With LAK, we obtain for the C(N) defect (next to 3 Ge) in Zr3Ge3N8 (space group R3) (1-in-16 replacement) a M_tot per cell of 1 Bohr magnetons and a highest spin moment of any atom of 0.453 Bohr magnetons.
With r2SCAN+rVV10, we obtain for the Co(Fe) defect in KFeSe2 (space group C2/c) (1-in-8 replacement) a M_tot per cell of 1 Bohr magnetons and a highest spin moment of any atom of 3.335 Bohr magnetons.